Calculated properties

Compound, Symmetry, Functional, Result
Mn(N2H5)2(SO4)2, P-1, r2SCAN+U+rVV10, mean atomic spin moment of manganese including its induced spin density 5 μB
VCrIrPt, Pmmm, r²SCAN, stiffness coefficient c11 395 GPa; stiffness coefficient c12 171 GPa; stiffness coefficient c13 147 GPa; stiffness coefficient c22 333 GPa; stiffness coefficient c23 174 GPa; stiffness coefficient c33 328 GPa